Simulation summary

r2SCAN on r2SCAN+rVV10 geometries gives a surface Co atom (bonded to 9 Co, and to O of the adsorbate; 0.1 Å above the adsorbate-free surface's top heavy atom; one of 2 alike) beside intact adsorbed MeCHO on pristine Co(0001) (θ = 1.19 nm⁻²) a Bader charge of Co (ground state) of 0.18 e, a Bader charge of Co (with the core hole, counting its charge) of 0.04 e, a local spin moment of Co (ground state) of 1.91 μB and a local spin moment of Co (with the core hole) of 0.58 μB.